{"compound": "low-density amorphous InGaZnO4 (5.53 g/cm³)", "system": "O atom (bonded to 1 Ga and 2 Zn; 1.70 Å from the defect) at an O vacancy holding two H (charge +2; as one H on metal and a hydroxyl; the missing O was bonded to 2 In and 1 Zn; nearest metals In at 2.1 Å, In at 2.1 Å, Zn at 2.6 Å, Zn at 3.6 Å and Zn at 3.6 Å)", "method": "r2SCAN meta-GGA", "remark": "such values missed their lab check; a learned potential made the glass", "¹⁷O quadrupolar coupling constant C_Q [MHz]": 3.40, "asymmetry parameter η of the electric field gradient tensor": 0.61}